| Crystal | Space group | Theory | Formation energy from the elements [eV/atom] |
|---|---|---|---|
| Cs$_{4}$Cu$_{5}$Al$_{3}$F$_{24}$ | No. 12 | r2SCAN+U | -2.85 |